## AlN, complex formed by substitutional magnesium on the aluminum site and a nitrogen monovacancy, q = -1, S = 1/2, approximate Cs symmetry
DD-PBE0 on HSE06 geometries results
total spin population on the Al atoms: 0.66 electrons
total spin population on the Mg atoms: 0.06 electrons
total spin population on the N atoms: 0.28 electrons